First-principles data

Crystal	Symmetry	Method	Volume [Å³ per atom]
MgZnO2	C2/m	r²SCAN+D3(BJ)-ATM	9